r²SCAN gives GeLa₅Pd₂ (space group I4/mcm, tetragonal) a field gradient Vzz (Pd) of -6.25 ×10²¹ V/m², a field gradient's asymmetry (Pd) of 0.09, a quadrupole coupling size (Pd) of 99.8 MHz, a highest NQR line (Pd) of 29.9 MHz, a field gradient Vzz (Ge) of -3.00 ×10²¹ V/m² and a field gradient's asymmetry (Ge) of 0.00. r²SCAN+rVV10 predicts that Ba5Sn2As6 (space group Pbam) has a field gradient Vzz (Sn) of -6.24 ×10²¹ V/m² and a field gradient's asymmetry (Sn) of 0.60. r²SCAN gives F₁₂Hg₃KRb₄ (space group Im3̄m, cubic) a field gradient Vzz (Rb) of 0.81 ×10²¹ V/m², a field gradient's asymmetry (Rb) of 0.00, a quadrupole coupling size (Rb) of 2.62 MHz, a highest NQR line (Rb) of 1.31 MHz and a field gradient Vzz (K) of 0.00 ×10²¹ V/m². r²SCAN predicts that Ge₄Mn₆ScSn₂ (space group P6/mmm, hexagonal) has a field gradient Vzz (Sc) of -0.98 ×10²¹ V/m², a field gradient's asymmetry (Sc) of 0.00, a quadrupole coupling size (Sc) of 5.24 MHz, a highest NQR line (Sc) of 1.12 MHz, a field gradient Vzz (Mn) of -5.42 ×10²¹ V/m² and a field gradient's asymmetry (Mn) of 0.53. r²SCAN gives CsPbGaF6 (space group P312) a field gradient Vzz (Ga) of 0.52 ×10²¹ V/m², a field gradient's asymmetry (Ga) of 0.00, a quadrupole coupling size (Ga) of 2.13 MHz, a highest NQR line (Ga) of 1.07 MHz, a field gradient Vzz (F) of 8.07 ×10²¹ V/m² and a field gradient's asymmetry (F) of 0.36. r²SCAN+rVV10 gives AgCsI₄K₂ (space group Cmcm, orthorhombic) a field gradient Vzz (Cs) of 0.15 ×10²¹ V/m², a field gradient's asymmetry (Cs) of 0.70, a quadrupole coupling size (Cs) of 0.012 MHz, a highest NQR line (Cs) of 0.003 MHz, a field gradient Vzz (K) of 0.55 ×10²¹ V/m² and a field gradient's asymmetry (K) of 0.09. r²SCAN gives B₅LaO₁₀Zn (space group P2₁/c, monoclinic) a field gradient Vzz (La) of -15.9 ×10²¹ V/m², a field gradient's asymmetry (La) of 0.35, a quadrupole coupling size (La) of 79.3 MHz, a highest NQR line (La) of 16.8 MHz, a field gradient Vzz (Zn) of 6.23 ×10²¹ V/m² and a field gradient's asymmetry (Zn) of 0.28. r²SCAN+rVV10 predicts that C₅H₃BrO₂ (space group Pna2₁, orthorhombic) has a field gradient Vzz (Br) of 76.6 ×10²¹ V/m², a field gradient's asymmetry (Br) of 0.11, a quadrupole coupling size (Br) of 572 MHz and a highest NQR line (Br) of 286 MHz.